Computed values

- Al1 In1 N5 Sc3 (Cm): r2SCAN volume per atom 11 Å³ per atom
- Mo2 Se6 Zr1, 2D form: PBEsol (remark: doubtful) electron work function 5.1 eV
- aluminium tantalate (AlTaO4) (Pc): PBE (remark: doubtful: it includes the strain energy of another functional's geometry) E_form -2.9 eV/atom
- O8 V1 Zr3 (Pm-3m): PBE magnetic moment 0.1 μ_B/atom